Within DFT-PBEsol, antiperovskite ZnCo₃C (no spin) is found to have a computed energy gap of 0.00 eV. Bi3SbSeTe5 in Cm was studied in DFT-PBE, where its computed energy gap equals 0.43 eV. Rb2KCrF6 in Fm-3m was studied in DFT-PBE, where its computed energy gap equals 2.45 eV. WSTe in P-6m2 (+3% uniaxial strain along [1-100], other dimensions held) was studied in rev-vdW-DF2, where its computed energy gap equals 0.00 eV. AuCrS₂ in R3m was studied in DFT-PBE, where its computed energy gap equals 0.35 eV. RbPb₂PBr₂ in P-6m2 (-1% biaxial strain in the (0001) plane) was studied in HSE06@PBE, where its computed energy gap equals 0.65 eV. Within AM05, Sn₂Ge₃Pb₇ in P3m1 is found to have a computed energy gap of 0.00 eV. YGaN₂ in R-3m was studied in WC, where its computed energy gap equals 1.47 eV.